[r2SCAN+rVV10] W2MoTe2S4 (P-6m2): V_zz at the Te nucleus = -19.2 ×10²¹ V/m², electric field gradient asymmetry η at the tellurium nucleus = 0.00
[DFT-r2SCAN] Ti4CrSi3 (#140): V_zz at the Ti nucleus = -0.44 ×10²¹ V/m², electric field gradient asymmetry η at the titanium nucleus = 0.26, absolute value of the nuclear quadrupole coupling constant of titanium = 2.63 MHz, highest Ti NQR frequency = 0.561 MHz, V_zz at the Cr nucleus = -2.25 ×10²¹ V/m², electric field gradient asymmetry η at the chromium nucleus = 0.18
[DFT-r2SCAN] Ti8MnGe2 (#71): V_zz at the Mn nucleus = 5.59 ×10²¹ V/m², electric field gradient asymmetry η at the manganese nucleus = 0.34, absolute value of the nuclear quadrupole coupling constant of manganese = 44.6 MHz, highest Mn NQR frequency = 13.1 MHz, V_zz at the Ge nucleus = -3.09 ×10²¹ V/m², electric field gradient asymmetry η at the germanium nucleus = 0.94
[DFT-r2SCAN] Sr2ScCrAsO3 (#129): V_zz at the Sc nucleus = 5.98 ×10²¹ V/m², electric field gradient asymmetry η at the scandium nucleus = 0.00, absolute value of the nuclear quadrupole coupling constant of scandium = 31.8 MHz, highest Sc NQR frequency = 6.81 MHz, V_zz at the Cr nucleus = 1.46 ×10²¹ V/m², electric field gradient asymmetry η at the chromium nucleus = 0.00
[DFT-r2SCAN] La2RhIr3Si4 (#115): V_zz at the La nucleus = -7.03 ×10²¹ V/m², electric field gradient asymmetry η at the lanthanum nucleus = 0.14, absolute value of the nuclear quadrupole coupling constant of lanthanum = 35.0 MHz, highest La NQR frequency = 7.49 MHz, V_zz at the Rh nucleus = -4.19 ×10²¹ V/m², electric field gradient asymmetry η at the rhodium nucleus = 0.00
[DFT-r2SCAN] Mg2Pd8Ag (#12): V_zz at the Mg nucleus = -0.32 ×10²¹ V/m², electric field gradient asymmetry η at the magnesium nucleus = 0.90, absolute value of the nuclear quadrupole coupling constant of magnesium = 1.52 MHz, highest Mg NQR frequency = 0.409 MHz, V_zz at the Ag nucleus = -0.59 ×10²¹ V/m², electric field gradient asymmetry η at the silver nucleus = 0.49
[r2SCAN+U+rVV10] InSnVF6 (#1): V_zz at the In nucleus = -4.93 ×10²¹ V/m², electric field gradient asymmetry η at the indium nucleus = 0.18, absolute value of the nuclear quadrupole coupling constant of indium = 92.1 MHz, highest In NQR frequency = 15.3 MHz, V_zz at the Sn nucleus = -16.2 ×10²¹ V/m², electric field gradient asymmetry η at the tin nucleus = 0.20
[DFT-r2SCAN] SrSn(AsO4)2 (#147): V_zz at the Sr nucleus = 1.69 ×10²¹ V/m², electric field gradient asymmetry η at the strontium nucleus = 0.00, absolute value of the nuclear quadrupole coupling constant of strontium = 12.5 MHz, highest Sr NQR frequency = 2.08 MHz, V_zz at the Sn nucleus = -4.75 ×10²¹ V/m², electric field gradient asymmetry η at the tin nucleus = 0.00
[DFT-r2SCAN] Ra2YNbO6 (Fm-3m): V_zz at the Ra nucleus = 0.00 ×10²¹ V/m², V_zz at the Y nucleus = 0.00 ×10²¹ V/m², V_zz at the Nb nucleus = 0.00 ×10²¹ V/m², V_zz at the O nucleus = -0.43 ×10²¹ V/m², electric field gradient asymmetry η at the oxygen nucleus = 0.00, absolute value of the nuclear quadrupole coupling constant of oxygen = 0.264 MHz
[DFT-r2SCAN] La5Cu2Bi (I4/mcm): V_zz at the Cu nucleus = -2.06 ×10²¹ V/m², electric field gradient asymmetry η at the copper nucleus = 0.69, absolute value of the nuclear quadrupole coupling constant of copper = 11.0 MHz, highest Cu NQR frequency = 5.92 MHz, V_zz at the Bi nucleus = -21.0 ×10²¹ V/m², electric field gradient asymmetry η at the bismuth nucleus = 0.00
[r2SCAN+U] KCr2O4 (#10): V_zz at the K nucleus = -4.92 ×10²¹ V/m², electric field gradient asymmetry η at the potassium nucleus = 0.61, absolute value of the nuclear quadrupole coupling constant of potassium = 7.17 MHz, highest K NQR frequency = 3.80 MHz
[r2SCAN+rVV10] FrBaAsSe4 (P21/m): V_zz at the As nucleus = 2.73 ×10²¹ V/m², electric field gradient asymmetry η at the arsenic nucleus = 0.45, absolute value of the nuclear quadrupole coupling constant of arsenic = 20.5 MHz, highest As NQR frequency = 10.6 MHz